Calculated properties

the KLaTi₂O₆ (100) surface in I-42m, No. 121 (5.5 Å thick film) was studied in GGA-PBEsol, where its conduction band minimum below the vacuum level equals 2.00 eV.

A (110) film of GaN (about 8 Å thick, with B for the outermost Ga) was studied in WC, where its conduction band minimum below the vacuum level equals 4.69 eV.

Within LAK, a (010)-oriented film of YScInN₃ (~7 Å thick, indexed on the ordered crystal's axes, outermost Y replaced by Lu) is found to have a conduction band minimum below the vacuum level of 2.58 eV.

the tetragonal LaNbO₄ (001) surface (5.9 Å thick film) was studied in GGA-PBE, where its conduction band minimum below the vacuum level equals 2.61 eV.

The (11-20) surface of Ga2NAs in R3m (5.4 Å film) was studied in GGA-PBE, where its conduction band minimum below the vacuum level equals 4.58 eV.

the ordered In₀.₄Ga₀.₆P (100) surface in Imm2, No. 44 (4.0 Å thick film) was studied in WC, where its conduction band minimum below the vacuum level equals 3.65 eV.

the Sn₂GeSeTe₂ (11-20) surface in P3m1, No. 156 (6.4 Å thick film) was studied in GGA-PBEsol, where its conduction band minimum below the vacuum level equals 4.23 eV.

Within HSE, a (11-20)-oriented film of AlBAs₂ (~9 Å slab cut parallel to the {110} planes of the cubic parent structure) is found to have a conduction band minimum below the vacuum level of 4.29 eV.

A freestanding sheet of Hf₂ZrS₆ in C2/m, No. 12 (2 ML) was studied in PBE+rVV10L, where its conduction band minimum below the vacuum level equals 5.30 eV.

Within r²SCAN, the (11-20) surface of LaY2LuO6 in P3m1 (7.4 Å film) is found to have a conduction band minimum below the vacuum level of 1.15 eV.

Within GGA-PBEsol, the (010) surface of orthorhombic ZnGeN2 in Pna21 (16.2 Å film) is found to have a conduction band minimum below the vacuum level of 4.54 eV.

A freestanding sheet of As₂Se₃ in C2/m, No. 12 (4 ML) was studied in PBE+rVV10L, where its conduction band minimum below the vacuum level equals 4.51 eV.

the ordered Ge₀.₅Si₀.₅O₂ (001) surface in P2₁, No. 4 (21.1 Å thick film) was studied in GGA-PBEsol, where its conduction band minimum below the vacuum level equals 5.24 eV.

the Sc₃InAlN₅ (110) surface in I4mm, No. 107 (6.6 Å thick film) was studied in RPBE, where its conduction band minimum below the vacuum level equals 2.25 eV.

In the lab, CdGeP2 (chalcopyrite, I-42d) shows an electron affinity of 3.98 eV. Within GGA-PBEsol, the (110) surface of chalcopyrite CdGeP2 in I-42d (8.1 Å film) is found to have a conduction band minimum below the vacuum level of 4.51 eV.

Within DFT-LDA, a freestanding sheet of SnPtS₄ in P2/m, No. 10 (2 ML) is found to have a conduction band minimum below the vacuum level of 5.14 eV.

A sheet of beta-GaS in P63/mmc (1 layer) was studied in HSE06@PBE, where its conduction band minimum below the vacuum level equals 3.48 eV.

Within DFT-LDA, the InAlO₃ (11-20) surface in R3c, No. 161 (10.3 Å thick film) is found to have a conduction band minimum below the vacuum level of 5.15 eV.

Within HSE06+D3(BJ), the BaAgAs (11-20) surface in P6₃/mmc, No. 194 (11.4 Å thick film) is found to have a conduction band minimum below the vacuum level of 3.13 eV.

Within DFT-LDA, the point defect Si_Ga in a sheet of GaTeCl (1/12 substitution) (remark: doubtful) is found to have a conduction band minimum below the vacuum level of 4.80 eV.

Within GGA-PBE, the (100) surface of Sn2SSe in Pmn21 (8.2 Å film) is found to have a conduction band minimum below the vacuum level of 4.12 eV.

Within PBE0@PBE, a (110)-oriented film of BaTe (roughly 10 angstroms thick) is found to have a conduction band minimum below the vacuum level of 1.92 eV.

In experiments on Sb2Se3 (Pnma), the electron affinity is 4.15 eV. Within DFT-LDA, a freestanding sheet of rhombohedral Sb₂Se₃ (1-layer) is found to have a conduction band minimum below the vacuum level of 4.94 eV.

the ordered Sn₀.₂₅Si₀.₂₅Ge₀.₅ (110) surface in I-42d, No. 122 (film thickness: 6.3 Å, termination: H) was studied in HSE06@PBE, where its conduction band minimum below the vacuum level equals 3.22 eV.